Computed values

Compound; Symmetry; Theory; Result
tetragonal YbFe₄Ge₂; P4₂/mnm, no. 136; DFT-r2SCAN; net magnetization 1.46 μ_B/atom
trigonal Sr₂Pd₉Sn₄; P3̄m1, no. 164; DFT-r2SCAN; "unscreened intraband plasma energy 4.99 eV; minimum Drude plasma frequency over polarization directions 3.25 eV; lowest plasmon excitation energy 11.46 eV; plasmonic quality factor −ε_1/ε_2 at 633 nm 0.76; solar absorptance of an opaque sample 35 %; light transmittance τ_v of a 10 nm layer 44 %"